r2SCAN meta-GGA gives Al2As3F15 (space group P31m) a volumetric mass density of 2.65 g/cm^3, a ΔE vs. competing phases of 115 meV per atom and a cohesive energy of 4.24 eV per atom.